Calculated properties

| crystal | symmetry | system | method | result | measured |
|---|---|---|---|---|---|
| monoclinic Y$_{5}$Se$_{5}$S$_{2}$ | C2/m | - | r²SCAN+rVV10 | shear modulus 38 GPa; Young's modulus 97 GPa | - |
| Lu2CdO4 | Fd-3m | - | r²SCAN | shear modulus 56 GPa; Young's modulus 147 GPa | - |
| rhombohedral InNi$_{2}$BiO$_{6}$ | R3 | - | r²SCAN | shear modulus 73 GPa; Young's modulus 190 GPa | - |
| orthorhombic PtTi$_{3}$N | Cmcm | - | r²SCAN+rVV10 | shear modulus 99 GPa; Young's modulus 257 GPa | - |
| stannite Cu2ZnSiS4 | I-42m | - | r²SCAN | shear modulus 39 GPa; Young's modulus 101 GPa | - |
| cubic Cr$_{2}$MgSe$_{4}$ | Fd$\bar{3}$m | - | r²SCAN | shear modulus 29 GPa; Young's modulus 77 GPa | - |
| hexagonal ZnIr | P$\bar{6}$m2 | - | r²SCAN | shear modulus 111 GPa; Young's modulus 287 GPa | - |
| tetragonal Al$_{5}$Pd$_{2}$Ba | P4mm | - | r²SCAN | shear modulus 36 GPa; Young's modulus 93 GPa | - |
| grossite Al$_{4}$CaO$_{7}$ | - | - | r²SCAN | shear modulus 49 GPa; Young's modulus 129 GPa | - |
| TiVO4 | Cmmm | - | r²SCAN+U | shear modulus 126 GPa; Young's modulus 324 GPa | - |
| monoclinic Sn$_{5}$Se$_{7}$ | P2$_{1}$/m | - | r²SCAN | shear modulus 8 GPa; Young's modulus 20 GPa | - |
| Ba3Lu2O6 | I4/mmm | - | r²SCAN | shear modulus 43 GPa | - |
| tetragonal Bi$_{2}$YO$_{4}$Br | P4/mmm | - | r²SCAN+rVV10 | shear modulus 45 GPa; Young's modulus 114 GPa | - |
| rhombohedral Ga$_{4}$ZnSb$_{4}$Te | R3m | - | r²SCAN+rVV10 | shear modulus 33 GPa; Young's modulus 82 GPa | - |
| calcite-type FeBO$_{3}$ | - | - | r²SCAN+U | shear modulus 104 GPa; Young's modulus 264 GPa | shear modulus 115.1 GPa (trigonal, 298 K, Hill average from measured single-crystal stiffnesses, Brillouin scattering) |
| monoclinic SrKN$_{4}$ | C2/m | - | r²SCAN+rVV10 | shear modulus 24 GPa; Young's modulus 61 GPa | - |
| Li2Sr2Nb3O10 | I4/mmm | - | r²SCAN+rVV10 | shear modulus 80 GPa; Young's modulus 198 GPa | - |
| rhombohedral Al$_{2}$Sr$_{3}$O$_{6}$ | R$\bar{3}$c | - | r²SCAN | shear modulus 48 GPa; Young's modulus 125 GPa | - |
| Sc2Cu17 | P63/mmc | - | r²SCAN | shear modulus 48 GPa; Young's modulus 129 GPa | - |
| monoclinic ThTlF$_{5}$ | P2$_{1}$/c | - | r²SCAN+rVV10 | shear modulus 21 GPa; Young's modulus 56 GPa | - |
| monoclinic CoSb2 | P21/c | - | r²SCAN+rVV10 | shear modulus 75 GPa; Young's modulus 183 GPa | - |
| hexagonal BiAcLi | P$\bar{6}$m2 | - | r²SCAN+rVV10 | shear modulus 34 GPa; Young's modulus 82 GPa | - |
| orthorhombic Gd$_{2}$BaSe$_{4}$ | Pnma | - | r²SCAN | shear modulus 27 GPa; Young's modulus 70 GPa | - |
| spinel Al$_{2}$ZnSe$_{4}$ | - | - | r²SCAN | shear modulus 39 GPa; Young's modulus 100 GPa | - |
| monoclinic AlGaNi$_{2}$Li$_{2}$O$_{6}$ | C2 | - | r²SCAN+U | shear modulus 109 GPa; Young's modulus 270 GPa | - |
| tetragonal SnHgRb$_{2}$Te$_{4}$ | I$\bar{4}$2m | - | r²SCAN | shear modulus 10 GPa; Young's modulus 24 GPa | - |
| tetragonal Al$_{2}$GaTi | I4/mmm | - | r²SCAN | shear modulus 92 GPa; Young's modulus 218 GPa | - |
| tetragonal Mn$_{2}$Rb$_{3}$Br$_{7}$ | I4/mmm | - | r²SCAN | shear modulus 10 GPa; Young's modulus 26 GPa | - |
| monoclinic AlGa$_{2}$Te$_{3}$ | C2/m | - | r²SCAN+D4 | shear modulus 13 GPa; Young's modulus 32 GPa | - |
| cubic NiY$_{4}$S$_{3}$ | Pm$\bar{3}$m | - | r²SCAN | shear modulus 44 GPa; Young's modulus 114 GPa | - |
| tetragonal AuPd$_{3}$Hf$_{2}$ | P4mm | nonmagnetic calculation | r²SCAN | shear modulus 66.7 GPa; Young's modulus 177 GPa | - |
| monoclinic ZrHf$_{3}$O$_{8}$ | P2 | - | r²SCAN | shear modulus 78 GPa; Young's modulus 205 GPa | - |